DFT results

formula	symmetry	theory	result
BaGeWN$_4$	I$\bar{4}$, No. 82	HSE06	theoretical minimum direct band gap 4.18 eV; ρ$_{calc}$ 5.82 g/cm3; energy relative to the most stable decomposition products -31 meV per atom
inverse perovskite rubidium auride oxide	-	HSE06	theoretical minimum direct band gap 1.12 eV